Computed values

## SnMgS3 (space group R-3)
rVV10 results
electron effective mass: 0.13 m_e

## SnZnCo2 (space group I4/mmm)
DFT (PBEsol) results
magnetic moment: 0.1 μB/atom

## GaZn2Sc3 (space group P-3m1)
r2SCAN+SOC results
formation energy: -0.5 eV/atom

## ScTi (space group P-6m2), 1 + 1 superlattice
PBEsol+DMFT results
largest lasting moment of a d shell in the paramagnet: 0.255 μB
largest instantaneous moment of a d shell: 1.695 μB
mass enhancement of the quasiparticles: 1.142

## Mo5Nb (space group Cmmm)
optPBE-vdW results
density of states within about 0.2 eV of the Fermi level: 0.555 states/eV per atom

## AlInSe3 (space group C2/m)
rVV10 results
formation energy: -0.6 eV/atom

## ZrAg2Cs2S4 (space group C222)
DFT (PBEsol) results
mean electronic relative permittivity: 5.004
long-wavelength refractive index (mean over directions): 2.237

## Mo3TiS2Se6 (space group P3m1)
r2SCAN+D3(BJ) results
lattice constant a: 3.305 Å
lattice constant c: 25.52 Å
density: 6.010 g/cm³
mean distance to the nearest neighbour: 2.491 Å

## SnZrSe2Te2 (space group P3m1), on the lattice of ZrTiSe2Te2
r2SCAN+rVV10 results
remark: without LO-TO splitting
highest zone-center phonon: 254 cm-1

## Ca2PdNiZn (space group Imm2), +1.5% biaxial strain in the (001) plane
r2SCAN+rVV10 results
volume: 20 Å³/atom

## davemaoite (CaSiO3) (space group Pm-3m)
WC results
computed smallest direct gap: 5.023 eV

## AlNiCuHf (space group F-43m)
DFT-LDA results
formation energy: -0.5 eV/atom

## Al3PtWTi (space group Amm2)
hybrid DFT (HSE06) results
density of states within about 0.2 eV of the Fermi level: 0.212 states/eV per atom

## VW4N5 (space group P-6m2)
WC results
volume: 10 Å³/atom

## Y4Ca (space group I4/m)
r2SCAN+SOC results
volume: 35 Å³/atom

## Y2Sb (space group P4/nmm)
MS-PBEl results
formation energy: -0.9 eV/atom

## ZrGeO4 (space group Cmmm), at 6 GPa
r2SCAN0 results
computed smallest direct gap: 4.386 eV

## SnCdCuAgSe4 (space group I-4)
PET-OMat-S (machine-learned potential) results
bulk modulus: 48 GPa

## PbCd2S3 (space group P63mc)
vdW-DF-cx results
electron effective mass: 0.33 m_e

## TiSe2 (space group P42/mnm)
DFT (r2SCAN) results
remark: without LO-TO splitting
highest zone-center phonon: 313 cm-1

## ScTiNi4 (space group F-43m)
MACE-MPA-0 (machine-learned potential) results
remark: without LO-TO splitting
highest zone-center phonon: 338 cm-1

## CuLiS (space group P-6m2)
DFT-LDA results
shear modulus (Hill average): 11.27 GPa
Young's modulus (Hill average): 32.02 GPa
elastic constant C11: 164.2 GPa
elastic constant C12: 136.8 GPa
elastic constant C13: 9.05 GPa
elastic constant C33: 74.88 GPa

## Ca2AuCu (space group P4/mmm)
MACE-MPA-0 (machine-learned potential) results
remark: without LO-TO splitting
highest zone-center phonon: 173 cm-1

## YLaO2Te (space group I4mm)
DFT (r2SCAN) results
electron effective mass: 4.31 m_e

## In2Sc3YN6 (space group P3m1), +4.5% biaxial strain in the (10-10) plane, other dimensions held
HISS results
lowest optical phonon at the zone centre (negative if imaginary): 57.50 cm⁻¹

## SnCrO4 (space group P213), on the lattice of WSnO4
CHGNet 0.3.0 (machine-learned potential) results
remark: without LO-TO splitting
highest zone-center phonon: 911 cm-1

## InAl5 (space group Pmmm)
PET-OMat-S (machine-learned potential) results
remark: doubtful: it relaxed to a cell whose proportions differ from the given one's by over 8%
lowest optical phonon at the zone centre (negative if imaginary): 39.83 cm⁻¹

## GaScY (space group P4/nmm)
MACE-MPA-0 (machine-learned potential) results
remark: without LO-TO splitting
highest zone-center phonon: 201 cm-1

## Al3GaN3P (space group Amm2), at 15 GPa
hybrid DFT (HSE06) results
volume: 12 Å³/atom

## AlGa4As3Sb2 (space group R3m), -1.2% biaxial strain in the (10-10) plane
PET-OMAD-S+D3(BJ) (machine-learned potential) results
volume: 24 Å³/atom

## SrScSb (space group P4/nmm)
DFT (PBEsol) results
bulk modulus: 43 GPa

## ZnPbCd2Se4 (space group I-42m)
hybrid DFT (HSE06) results
volume: 30 Å³/atom